Computed values

According to r2SCAN+rVV10, an N atom (bonded to 3 Si, and to Ge of the surface) of intact adsorbed trisilylamine on bare (100)-oriented germanium surface with asymmetric dimers in a primitive (2×2) pattern (adsorbate coverage of 0.78 per nm²) (remark: at best metastable, as a reacted form is lower) has a shortest bond length N-Si of 1.79 Å, a longest bond length N-Si of 1.81 Å, a bond length N-Ge (to the surface) of 2.21 Å and a height above the adsorbate-free surface's top heavy atom of 1.5 Å.